Simulation summary

We ran PET-MAD, in a cluster expansion on structures that the potential relaxed and DFT didn't on Sc8ZrN6 (R-3) (pair: Sc Zr) (remark: not scaled to DFT) and found that its degree of antisite disorder at T = 1000 K from an ML-potential cluster expansion rescaled to DFT is 85.3 % and its DFT-scaled ordering energy (ML potential cluster expansion) is 2 meV per atom.